Compound, Space group, Case, Functional, Total energy per atom referenced to zero strain [meV/atom], "Uniaxial stress (+ tensile, − compressive) [GPa]"
GaIn2Sb3, "Pm, #6", uniaxially strained by +3% along [001], DFT-PBE, 6.352, 2.001